{"compound": "Pt diffusion along the coincidence interface of Rh(111) with Ti-terminated TiN(111)", "system": "matched at 16:13 surface cells, rotated by 13.9°, TiN strained by -0.4% and -0.4%", "method": "RPBE", "remark": "the same calculation in r2SCAN missed its lab check; an idealized interface", "energy difference between substitutional Pt and the most stable state of Pt there [eV]": 0.00}